At the HSE06 hybrid DFT level, a neutral missing Cl atom in RbScF2Cl2 (P4/mmm) (24-site supercell, all Δμ = 0 relative to the elemental phases) (remark: doubtful: it includes the strain energy of another functional's geometry) shows a defect formation energy of 4.41 eV.

According to BEEF-vdW, Cu2GeTe3 (copper germanium telluride) (Cm) has a volume of 28.5 Å³ per atom.

At the DFT (PBEsol) level, Cu2Sb-type manganese aluminum germanide (P4/nmm) shows a density of states within about 0.4 eV of the Fermi level of 0.561 states/eV per atom, a spin polarisation near the Fermi level of -40.18 % and a largest spin moment on one atom of 1.787 μB. Experimentally, it has an ordered moment of 1.7 μB (Cu2Sb type, for Mn, M(I) site).

At the vdW-DF-C09 level, Y5Ir2O12 (C2/m) shows a net moment of 0.00 μB per atom.

According to DFT-LDA, the (100) surface of V10Mo (C2/m) (10.6 Å film) has a work function of 3.92 eV.

According to r2SCAN meta-GGA, the (100) face of MgNb2Ir2 (P4/mbm) (3.8 Å slab) has a surface energy of 2.39 J/m².

At the PET-OMat-S (machine-learned potential) level, Ta2W (I4/mmm) shows a volume of 17.5 Å³ per atom.

According to r2SCAN-L, the (11-20) face of Sc2AuGa3 (P3m1) (10.8 Å slab) has a work function of 4.23 eV.

At the DFT (PBEsol) level, a neutral missing Y atom in BaYCo4P4 (P4/mmm) (40-site supercell, all Δμ = 0 relative to the elemental phases) (remark: doubtful) shows a defect formation energy of 3.84 eV.

According to r2SCAN meta-GGA, W2Mo4AlGa (Pmmm) has a bulk modulus of 251 GPa.

At the r2SCAN+SOC level, the (001) face of filled β-Mn-type Mo3Pd2N (5.1 Å slab) (remark: doubtful: it includes the strain energy of another functional's geometry) shows a surface energy of 2.78 J/m².

At the DFT-LDA level, a neutral missing Zn atom in UNi4Zn (F-43m) (24-site supercell, all Δμ = 0 relative to the elemental phases) shows a defect formation energy of 1.51 eV.

At the DFT (PBEsol) level, CsSnSe3 (P-1) shows an energy of formation of -0.68 eV per atom.

According to SevenNet-0 (machine-learned potential), substitutional Cl on the O site in Ca4Bi2O (I4/mmm) (on 1 of 5 sublattice sites) has a substitution energy of 2.20 eV.

At the HSE06+D3(BJ) level, a neutral missing S atom (site 4 of 8) in TaWMo2S8 (Pm) (24-site supercell, all Δμ = 0 relative to the elemental phases) (remark: doubtful: it includes the strain energy of another functional's geometry) shows a defect formation energy of 4.22 eV.

According to r2SCAN meta-GGA, substitutional La on the Y site in Mg3Y3CuSi2 (P-62m) (on 1 of 9 sublattice sites) has a density of states within about 0.4 eV of the Fermi level of 0.339 states/eV per atom.